First-principles data

Task: estimate the r2SCAN+rVV10 result for orthorhombic ordered In0.25Ga0.75N [Pmn21].
Answer: ρ 6.45 g/cm3, formation energy with respect to competing phases 17 meV atom⁻¹ and cohesive energy (E_coh) 4.42 eV/atom

Q: What does G0W0 with spin-orbit coupling give for trigonal ordered GaSe0.5S0.5 [P-3m1]?
A: The calculated band gap E_g is 2.56 eV.

Q: What does HSE06 give for triclinic Na4BaGe2Si10B2O30 [P-1]?
A: The calculated band gap E_g is 6.25 eV.

Task: estimate the r2SCAN result for a neutral vacant N site in hexagonal Sc3GeN2 [P63/mmc].
Answer: vacancy-induced change in total magnetic moment 0.00 μB

Q: What does r2SCAN give for triclinic Cu12OsO4(PO4)3 [P1]?
A: The formation energy from the elements is -1.07 eV/atom.

Q: What does r2SCAN, with a core hole give for monoclinic AgZnGaTe3 [Cm] (element: Te)?
A: The average Te 3d5/2 binding energy (core-hole method) is 572.90 eV and the range of Te 3d5/2 core-level binding energies across sites is 0.49 eV.

Q: What does r2SCAN give for orthorhombic MgIn2GeN4 [Pmn21]?
A: The ρ is 5.84 g/cm3, the formation energy with respect to competing phases is 13 meV atom⁻¹ and the cohesive energy (E_coh) is 4.09 eV/atom.

Task: estimate the r2SCAN+rVV10 result for the (10-14) surface plane of rhombohedral KSmSe2 [R-3m] (remark: 4f levels left out).
Answer: electron affinity E_ea calculated with a semilocal XC functional 2.83 eV and E_vac − E_VBM (semilocal DFT) 5.00 eV

Task: estimate the r2SCAN result for BeGeP2 [I-42d].
Answer: minimum anti-site pair energy 1.00 eV

Q: What does r2SCAN+rVV10 give for tetragonal ordered Hg0.8Cd0.2Se [I-4m2]?
A: The elongation of the equilibrium morphology is 1, the equilibrium crystal shape (ECS) flatness is 1.32, the ⟨γ⟩_Wulff is 0.32 J/m2, the energy of formation of a 5 nm nanocrystal is -0.250 eV/atom and the sphericity of the Wulff shape is 0.91.

Task: estimate the the study of doping limits (r2SCAN, against HSE06's band edges) result for tetragonal Ge2BSb [I-42d].
Answer: n-type pinning energy below the CBM 0.05 eV, p-type Fermi level limit above E_v 0.23 eV and larger of the n-type and p-type doping limits 0.23 eV

Q: What does r2SCAN give for orthorhombic Y3Cu11 [Immm]?
A: The bulk modulus B is 109 GPa.

Q: What does r2SCAN give for BaTbAgTe3 [Cmcm]?
A: The shear modulus of elasticity is 18 GPa and the Young's modulus is 47 GPa.

Task: estimate the r2SCAN result for tetragonal La2ReO5 [I4/m].
Answer: ρ 7.49 g/cm3, formation energy with respect to competing phases -48 meV atom⁻¹ and cohesive energy (E_coh) 6.77 eV/atom

Task: estimate the r2SCAN result for monoclinic Pd16B3 [C2/c].
Answer: shear modulus of elasticity 44 GPa and Young's modulus 122 GPa

Task: estimate the r2SCAN result for the (001) surface plane of tetragonal LaMg6Ge2 [P4/mmm].
Answer: E_ad of Cl using r²SCAN -2.06 eV